{"formula": "amorphous TiO2 film surface with an areal OH density of 4.1/nm²", "case": "reaction [C6H5N]H* + Hf(NMe2)4 → [C6H5N]Hf(NMe2)3* + HNMe2 (Hf(NMe2)4 = tetrakis(dimethylamido)hafnium) at a full inhibitor layer of aniline (bound by aniline + OH* → C6H6N* + H2O; 2.7 per nm²), less one molecule per cell,, 1.46 nm² slab cell, gas phase at 10 Pa", "xc": "transition-state theory on rev-vdW-DF2//r²SCAN+rVV10", "remark": "not checked against measurements; one patch of a glass that a learned potential made; with estimated vibrations", "log10 of the rate constant from the adsorbed state in s⁻¹ at 250 °C": -1.5}
{"formula": "a-In–Ga–Zn–O with cation ratio In:Ga:Zn = 5:1:6", "case": "O atom (bonded to 4 Zn; 3.30 Å from the defect) at an O vacancy (charge +2; the missing O was bonded to 2 In and 2 Zn; nearest metals In at 2.5 Å, Zn at 2.6 Å, Zn at 2.6 Å, Zn at 2.6 Å and In at 2.7 Å)", "xc": "r²SCAN", "remark": "such values missed their lab check; a learned potential made the glass; the sign means little, as η is near 1", "C_Q(¹⁷O) [MHz]": -2.45, "asymmetry parameter of the nuclear quadrupole interaction": 0.96}
{"formula": "alpha-Al2O3", "sg": "R-3c", "case": "interstitial H next to interstitial O, charge +1", "xc": "r²SCAN", "net atomic charge from Bader analysis for one O atom 2.4 Å from the center of the defect [e]": -1.67, "net atomic charge from Bader analysis for one Al atom 2.5 Å from the center of the defect [e]": 2.50, "net atomic charge from Bader analysis for one O atom 2.7 Å from the center of the defect [e]": -1.66, "net atomic charge from Bader analysis for one O atom 2.8 Å from the center of the defect [e]": -1.67, "net atomic charge from Bader analysis for one Al atom 2.8 Å from the center of the defect [e]": 2.51, "net atomic charge from Bader analysis for one O atom 3.0 Å from the center of the defect [e]": -1.67}
{"formula": "gaseous GaBr3(NCMe)", "case": "name: (acetonitrile)tribromogallium", "xc": "ωB97M-V//ωB97X-D3(BJ)", "energy change of the cation on relaxation from the neutral geometry [eV]": -0.78}